Simulation summary

[HSE] ZrW6B7 in P-1, close pair (remark: doubtful: it includes the strain energy of another functional's geometry): defect–defect interaction energy (negative if attractive) = 0.118 eV
[MACE-MPA-0 (machine-learned potential)] NiPt₂Ge₄ in R3̄m: elastic stiffness c44 = 41.05 GPa, polycrystalline Poisson's ratio ν (Hill average) = 0.371, longitudinal sound speed in the polycrystalline material = 3.965 km/s, transverse elastic wave velocity in the polycrystal = 1.797 km/s, Debye temperature from elastic constants = 234.8 K
[LAK] Rb₂TeBrCl₃I₂ in Cm (remark: doubtful: it includes the strain energy of another functional's geometry): ΔH_mix relative to Rb₂TeBr₄I₂ (I4/m) and Rb₂TeCl₄I₂ (I4/m) = 2.214 meV/atom
[r2SCAN+D4] (112̄0) Li₂Ba₂SbBi surface in P6̄m2, t_film = 12.3 Å (remark: doubtful: it includes the strain energy of another functional's geometry): surface energy per unit area = 0.73 J m-2
[GGA-PBEsol] Ag₃Rb₂CsAs₂ in R3̄m: K_0 = 24 GPa
[PET-OMat-S (machine-learned potential)] Ga3BN2P2 in P3m1 (remark: without LO-TO splitting): highest optical phonon frequency at Γ = 834 cm^-1
[MS0] β-tungsten disilicide, Sb_Si, on 1 of 18 sublattice sites: calculated HOMO-LUMO energy gap ΔE_HL = 0.000 eV
[r²SCAN] Ba4CaF10 in I4/m: atomic volume = 18.4 Å3/atom
[HISS] NiFeHfSi₂ in I4̄m2, Sb_Si, on 1 of 10 sublattice sites: average DOS within approximately ±0.4 eV of the Fermi level = 0.280 states/eV per atom
[r²SCAN] Cu₃AsS₄ in Pmn2₁, Sb_Cu (site 1 of 2), on 1 of 12 sublattice sites: cell length a = 7.640 Å, lattice constant b = 6.485 Å, length of lattice vector c = 6.109 Å, average nearest-neighbor distance at the 4-coordinate dopant site = 2.643 Å, lattice volume change on a per-atom basis = 4.516 %
[GGA-PBEsol] Rh2NiAl3 in P4/mmm, (110) surface, 6.3 Å film: workfunction = 4.88 eV
[rVV10] V₂WNb₃C₆ in Pm, v_Nb× (site 2 of 3), relative to the pure elements, supercell of 24 atoms (remark: doubtful: it includes the strain energy of another functional's geometry): energy of formation = 3.04 eV
[DFT-LDA] (101̄0) Ga₂Cu₃Y surface in P6₃/mmc, t_film = 3.5 Å: workfunction = 4.06 eV
[GGA-PBEsol] Ga₆Sr in P4/mmm, V_Ga× (3-fold site), 28-atom host supercell, Ga-rich regime: energy of formation = 1.12 eV
[GGA-PBEsol] Mg3ZnO4 in P4/nmm: atomic volume = 9.5 Å3/atom
[r²SCAN] SrAgBi in P4/nmm, (001) surface, 22.5 Å film: workfunction = 2.38 eV
[r²SCAN] Mo₈W₂Ta in C2/m: atomic volume = 15.9 Å3/atom
[DFT-LDA] NbTeSe in Cm: average DOS within approximately ±0.4 eV of the Fermi level = 0.759 states/eV per atom, ΔH_mix relative to NbSe₂ (R3m) and NbTe₂ (R3m) = 7.400 meV/atom
[HSE] ZnHgCd₂S₄ in Pmm2, Zn_Cd×, 32-atom supercell: calculated largest energy gap near the Fermi level = 1.738 eV, calculated HOMO-LUMO energy gap ΔE_HL = 1.738 eV
[HSE12s] Al₄InAs₃Sb₂ in Imm2: calculated E_g^dir = 1.591 eV
[HISS] InIrO₄ in P2/c, In_Ir×, 24-atom supercell (remark: doubtful: a missing or small moment may come from starting with too little spin, or none): average DOS within approximately ±0.4 eV of the Fermi level = 0.174 states/eV per atom
[GGA-PBEsol] Al₂GaInSb₄ in Amm2, Ge_Ga (site 2 of 2), on 1 of 4 sublattice sites (remark: doubtful): substitutional energy = 0.91 eV
[r2SCAN+D4] In₄MgSr₅ in P4/mmm: atomic volume = 33.7 Å3/atom
[HSE] HfTa2NbN4 in P3m1, (11-20) surface, 6.0 Å film: calculated band gap = 0.00 eV
[HSE] (100) Bi₂KRbO₄ surface in C2, t_film = 9.8 Å: calculated band gap = 3.20 eV
[SOGGA] (110) Au₄Ca₃Ge₂ surface in C2/m, t_film = 8.2 Å (remark: doubtful: it includes the strain energy of another functional's geometry): surface energy per unit area = 1.08 J m-2
[SevenNet-0 (machine-learned potential)] Sr2Sb2Te in I4/mmm, (100) surface, 6.4 Å film: surface energy per unit area = 0.51 J m-2
[r²SCAN] YSc2In3N6 in Cm, O substituting for N (next to 3 In, 1 Sc and 2 Y), 16.7% O: calculated largest energy gap near the Fermi level = 1.067 eV, calculated HOMO-LUMO energy gap ΔE_HL = 0.000 eV
[DFT-LDA] Al₆Fe in Cmcm, Cd_Al (site 1 of 3), on 1 of 24 sublattice sites (remark: doubtful: it includes the strain energy of another functional's geometry): substitutional energy = 0.64 eV
[HISS] Fe₂NbZrP₂ in Pmn2₁: atomic volume = 12.8 Å3/atom
[r2SCAN+SOC] AgIrMo₅Ti in Pmm2, Mg_Ag, on 1 of 4 sublattice sites: substitutional energy = -0.49 eV
[HSE] ZnPd₂RuSc₄ in C2/m: calculated band gap = 0.00 eV